Q: What does PBEsol+DMFT give for BeMnS2 (space group I-42d) (at 3 GPa)?
A: The largest lasting moment of a d shell in the paramagnet is 4.744 μB and the largest instantaneous moment of a d shell is 4.771 μB.